{"compound": "α-Li2O(111)/orthorhombic Ag2SO4(001) heterojunction", "method": "r2SCAN+rVV10 with HSE06 band edges", "valence-band edge of Li2O above that of Ag2SO4 [eV]": -0.350, "conduction-band edge of Li2O above that of Ag2SO4 [eV]": 3.15}
{"compound": "trigonal La2O2Se(0001) on trigonal La2O2S(0001), fit 3", "method": "r2SCAN+rVV10", "work of separation W_sep [J m⁻²]": 2.06, "d_min (film–substrate) [Å]": 2.42, "dipole-induced potential shift at the interface [eV]": 0.0412}